Simulation summary

Calculations on AlCu3Ir4 (I4/mmm) with DFT (PBEsol) yield an elastic modulus C33 of 303.7 GPa, an elastic modulus C44 of 160.7 GPa, a Hill-averaged Poisson ratio of 0.350, a longitudinal sound speed in the polycrystalline material of 4.885 km/s, a polycrystalline transverse sound velocity of 2.345 km/s and an elastic Debye temperature θ_D of 334.8 K.